M-type GdTaO4 (space group C2/c), Ir substituting for Ta, 1 in 4
functional: HSE06 hybrid DFT
remark: doubtful
calculated widest band gap in the vicinity of the Fermi level: 1.534 eV

MgC2 (space group P42/mnm), Ba dopant on a Mg site, 1 in 8
functional: RS-DDH
calculated widest band gap in the vicinity of the Fermi level: 3.983 eV
calculated electronic gap between occupied and empty levels: 3.983 eV